Compound, Space group, Method, Remark, CBM effective mass [m_e]
Na4H4TeS3, #1, LDA, -, 0.25
Cs4TlCl5, #79, r2SCAN, doubtful, 0.90
Ba4SSe3, P4/mmm, TM, doubtful, 0.42
Y4O4I3Br, Cm, rVV10, -, 1.27
RbKPdH2, #107, MGGAC, -, 0.37
SiAsN, #198, r2SCAN, -, 0.29
YTeH, #187, MS-PBEl, doubtful, 0.35
ordered Hf0.25Ti0.75NBr, #6, LDA, -, 1.37
Bi2GaO4F, #12, TASK, -, 0.49
K2Li4BiSb, #25, BLYP, -, 0.17
Na2TlPO4, Imm2, r2SCAN, -, 0.71
Sc6InGaN8, R3m, PBEsol, -, 0.39
Mg2TaN3, #15, mTASK, -, 0.63
ScGaF6, #225, SOGGA11, -, 0.82
ordered Ga0.5Al0.5As0.75Sb0.25, #42, r2SCAN, -, 0.15
ZnScAlSSe3, P1, PBEsol, -, 0.76
Ca3S2Se, #164, HLE16, -, 0.59
ordered Mg0.5Zn0.5Se, #166, TASK, -, 0.27
Ta2MoO8, #35, r2SCAN, doubtful, 2.88
Cs3La3S3Te2Se, #8, PBEsol, doubtful, 0.57
TiAs2O6Cl2, #147, r2SCAN+D3(BJ), -, 2.62
ordered Sc0.25In0.5Al0.25N, #160, LDA, -, 0.35
LuInGa2N4, #156, LDA, -, 0.16
Co2P2SeS, P21, r2SCAN, doubtful, 3.41
CsTlIn2Cl4, #10, r2SCAN, doubtful, 0.46
TlGa3Al2N6, #156, HISS, -, 0.35
RbAgF2, #166, PBEsol, -, 0.96
In4AlSb2P3, Cm, r2SCAN+D3(BJ), -, 0.07
I8Br3Cl, #1, rVV10, -, 0.72
ZrSn3S4Se4, P3m1, r2SCAN, -, 0.49
ordered Ca2Ta0.5Nb0.5N3, #5, HSE06, -, 0.51
Cs2MgBrClI2, #71, PBEsol, -, 0.38